Task: estimate the DFT-r2SCAN result for a neutral B interstitial (B_i) in Mg2Ni3B (#166) (24-atom supercell, elemental reference states).
Answer: ΔE_f 0.58 eV

Q: What does r2SCAN+D3(BJ) give for Pb replacing Sb (Pb_Sb) (3-fold site) in stibnite Sb2S3 (#62) (1 in every 16 substituted)?
A: The substitution energy E_sub is 0.12 eV.